Simulation summary

Crystal  Case  Functional  Remark  Relative enthalpy at 298 K (vs. separated reactants) [kJ/mol]
post-reaction complex of the gas-phase protolysis RhCl3 + HI → RhCl2I + HCl  singlet spin state  ωB97M-V//ωB97X-D3(BJ)  not checked against measurements; a ground state's spin is unsure  -101.0
the product complex of the gas-phase ligand exchange In(CH3)3 + AlH3 → InH(CH3)2 + AlH2(CH3)  singlet  r²SCAN-D4//ωB97X-D3(BJ)  not checked against measurements  -156.1
the reactant complex of the gas-phase ligand exchange ScBr3 + AlH(CH3)2 → ScHBr2 + Al(CH3)2Br  singlet  PBE0-D3(BJ)//ωB97X-D3(BJ)  not checked against measurements  -141.9
an intermediate of the gas-phase reaction Hf(CH3O)3Cp + Si(NH2)4 → Hf(CH3O)2(NH2)Cp + Si(NH2)3(OCH3)  singlet, with both the old and the new bonds; second reactant: a molecular model of an amino group; surface modeled: silicon nitride  PBE0-D3(BJ)//ωB97X-D3(BJ)  not checked against measurements  -53.3
product complex for the gas-phase silylation reaction Rh(CH2CHCH2)(CO)2 + SiH4 → Rh(SiH3)(CO)2 + CH3CHCH2  singlet spin state  ωB97M-V//ωB97X-D3(BJ)  not checked against measurements  -42.9
product complex for the gas-phase ligand-exchange reaction MoO2Br2 + SiH(CH3)3 → MoH(O)2Br + SiBr(CH3)3  singlet spin state  PW6B95-D3(BJ)//ωB97X-D3(BJ)  not checked against measurements  -0.6
reactant complex of the gas-phase abstraction CuI + H → Cu + HI  spin-1/2 state  r²SCAN-D4//ωB97X-D3(BJ)  not checked against measurements  -161.7
product complex for the gas-phase ligand-exchange reaction RhCl(CO)2 + AlI3 → RhI(CO)2 + AlClI2  singlet spin state  PW6B95-D3(BJ)//ωB97X-D3(BJ)  not checked against measurements  -226.4
product complex of the gas-phase protolysis Mo(CH2CHCH2)Cp(CO)2 + HCOOH → Mo(CH2CHCH2)(HCOO)(CO)2 + CpH  singlet spin state  PW6B95-D3(BJ)//ωB97X-D3(BJ)  not checked against measurements  52.7
intermediate species in the vapor-phase ligand exchange of WOCl4 with Al(CH3)3 producing WO(CH3)Cl3 and Al(CH3)2Cl  singlet, with both the reactant and the product bonds  r²SCAN-D4//ωB97X-D3(BJ)  not checked against measurements  -41.1
entrance-channel complex of the gas-phase Si(CH3)3(OCH3) + c-(OSiH2OSiH2) → Si(CH3)3(OSiH2OSiH2OCH3) reaction  singlet; second reactant: a molecular model of a siloxane ring of two Si; surface modeled: silica  PBE0-D3(BJ)//ωB97X-D3(BJ)  not checked against measurements  -29.3
entrance complex for the WF5 + CH3F abstraction channel of the gas-phase WF6 + CH3 reaction  spin-1/2 state  r²SCAN-D4//ωB97X-D3(BJ)  not checked against measurements; strong spin-orbit coupling is left out  -0.2